First-principles data

Zn3CdSn2O8 in Pm | GGA-PBEsol (remark: doubtful: the cell and its end members may not have kept one structure) | enthalpy of mixing ΔH_mix from the Pbam end members Cd2SnO4 and Zn2SnO4: 38.04 meV atom⁻¹
Sn2Cd3ZnO8 in Pm | GGA-PBE (remark: doubtful: it includes the strain energy of another functional's geometry) | enthalpy of mixing ΔH_mix from the Pbam end members Cd2SnO4 and Zn2SnO4: 21.86 meV atom⁻¹
SnCdZnO4 in Pmc21 | RPBE (remark: doubtful: it includes the strain energy of another functional's geometry) | enthalpy of mixing ΔH_mix from the Pbam end members Cd2SnO4 and Zn2SnO4: 47.07 meV atom⁻¹